Computed values

At the DFT (r2SCAN) level, W4GeSi7 [Amm2] shows a near-Fermi-level density of states (DOS, window half-width ≈ 0.4 eV) of 0.118 states/eV per atom.